Computed values

We ran harmonic transition-state theory on rev-vdW-DF2 on the reaction N2H4* → 2 NH2* on Rh(211) precovered with 1.7 hfac per nm² (1.78 nm² cell, hfac: hexafluoroacetylacetonate) (remark: this method missed its lab check on clean surfaces' barriers; the layer has a lower arrangement that the search missed; the search may have missed a lower arrangement of the layer; any barrier to entering the layer is left out) and found that its log10 of the reactive uptake coefficient at 300 °C, excluding site blocking by the layer is 0.0.
We ran LAK on r2SCAN geometries on a Ga atom (bonded to 5 O at 1.83 to 2.19 Å) in a-GaZnO (Ga:Zn = 5:1) (defect-free, melt-quenched sample 4) (remark: such values missed their lab check; a learned potential made the glass) and found that its C_Q(⁷¹Ga) is 19.9 MHz.